{"compound": "hexagonal Au2ZrMg", "space_group": "P63/mmc", "method": "PBEsol", "remark": "without LO-TO splitting", "maximum zone-center phonon frequency (no LO-TO splitting) [cm⁻¹]": 303}
{"compound": "tetragonal TaGe", "space_group": "I41md", "method": "PBEsol+SOC", "remark": "doubtful: it includes the strain energy of another functional's geometry", "ΔEf [eV atom⁻¹]": -0.07}
{"compound": "trigonal HgCd5Se4Te2", "space_group": "P3m1", "method": "r2SCAN", "a [Å]": 4.444, "unit-cell edge length c [Å]": 21.77, "volumetric mass density [g/cc]": 5.948, "mean nearest-neighbor separation [Å]": 2.687}
{"compound": "hexagonal La2RbCsO4", "space_group": "P-6m2", "system": "(0001) in-plane biaxial strain of +3%", "method": "r2SCAN+D3(BJ)", "calculated smallest direct gap [eV]": 3.624}
{"compound": "hexagonal GaZr4GeC2", "space_group": "P-6m2", "method": "HSE03", "min. optical phonon freq. at Γ (imag. as negative) [cm⁻¹]": 73.09}
{"compound": "eta-Sn4Au", "space_group": "Ccce", "system": "(010) in-plane biaxial strain of -0.8%", "method": "HSE06", "calculated E_gap [eV]": 0.00}
{"compound": "CuRh4Ti5", "space_group": "P4/mmm", "method": "r2SCAN", "min. optical phonon freq. at Γ (imag. as negative) [cm⁻¹]": 55.69}
{"compound": "cubic AuLi2I", "space_group": "Fm-3m", "method": "HSE06", "volume [Å³/atom]": 22.2}
{"compound": "hexagonal diamond Si", "space_group": "P63/mmc", "system": "+2% biaxial strain in the (11-20) plane", "method": "HSE06", "a [Å]": 3.881, "unit-cell edge length c [Å]": 6.456, "volumetric mass density [g/cc]": 2.248, "mean nearest-neighbor separation [Å]": 2.365, "shortest Si nearest-neighbour distance [Å]": 2.365, "longest Si–X distance (X = first-shell neighbor) [Å]": 2.407, "experiment": "unstrained Si (cubic, Fd-3m): density 2.328 g/cm³ (300 K); unstrained Si (δ, hP4, P63/mmc): a = 3.8, c = 6.28 Å (metastable, decompressed from β-Si)"}
{"compound": "Ca2SeH2", "space_group": "I4/mmm", "method": "PBEsol", "remark": "doubtful", "CBM effective mass [m0]": 0.45}
{"compound": "monoclinic PbTl2Br2I2", "space_group": "C2/m", "method": "r2SCAN", "ΔEf [eV atom⁻¹]": -1.00}
{"compound": "cubic MgSrBa", "space_group": "F-43m", "method": "PBEsol", "second-order elastic constant C44 [GPa]": 2.58, "direction-averaged Drude plasma frequency [eV]": 2.454, "direction-averaged ρλ [10⁻¹⁶ Ω m²]": 22.36, "Poisson's ratio from the Hill-averaged bulk and shear moduli": 0.373, "longitudinal acoustic velocity (polycrystalline average) [km/s]": 2.508, "shear sound speed (polycrystalline) [km/s]": 1.127}